Computed values

wurtzite-stannite Ag<sub>2</sub>HgSnS<sub>4</sub>, Ni<sub>i</sub> | r2SCAN+rVV10, against HSE06's band edges | donor level below the CBM 0.26 eV | distance of the deepest charge transition level from the closer band edge 0.26 eV
orthorhombic LaYO3 (space group Pnma), interstitial F | r2SCAN, against HSE06's band edges | donor level below the CBM 4.59 eV | distance of the deepest charge transition level from the closer band edge 1.72 eV | defect acceptor level above the valence band edge 1.72 eV
monoclinic Zr<sub>5</sub>Ti<sub>7</sub>O<sub>24</sub> (space group Pc), Ta<sub>Ti</sub> | r2SCAN, against HSE06's band edges | donor level below the CBM 0.65 eV | distance of the deepest charge transition level from the closer band edge 0.65 eV
monoclinic LaTaO4 (space group P21/c), Ge on Ta's site | r2SCAN, against HSE06's band edges | donor level below the CBM 3.81 eV | defect acceptor level above the valence band edge 1.22 eV | distance of the deepest charge transition level from the closer band edge 1.22 eV
orthorhombic CsLi<sub>2</sub>Cl<sub>3</sub> (space group Pbcn), H<sub>i</sub> | r2SCAN, against HSE06's band edges | donor level below the CBM 2.85 eV | distance of the deepest charge transition level from the closer band edge 2.85 eV | defect acceptor level above the valence band edge 3.93 eV | ΔE<sub>form</sub>(H_i, q = +1) at the VBM -1.19 eV
trigonal BaGe<sub>4</sub>O<sub>9</sub> (barium tetragermanate) (space group P321), Cr<sub>Ge</sub> | r2SCAN, against HSE06's band edges | donor level below the CBM 2.87 eV | defect acceptor level above the valence band edge 3.90 eV | distance of the deepest charge transition level from the closer band edge 2.33 eV
tetragonal CdZnGe<sub>2</sub>P<sub>4</sub> (space group I-4), Ga<sub>i</sub> | r2SCAN, against HSE06's band edges | donor level below the CBM 0.21 eV | defect acceptor level above the valence band edge 1.64 eV | distance of the deepest charge transition level from the closer band edge 0.65 eV
orthorhombic Ag<sub>2</sub>S<sub>3</sub> (space group Fdd2), Bi<sub>S</sub> | r2SCAN+rVV10, against HSE06's band edges | donor level below the CBM 1.55 eV | defect acceptor level above the valence band edge 0.48 eV | distance of the deepest charge transition level from the closer band edge 0.48 eV | photon energy ħω_max at the maximum of the defect emission band 1.08 eV | classical carrier capture barrier ΔE<sub>b</sub> 1.86 eV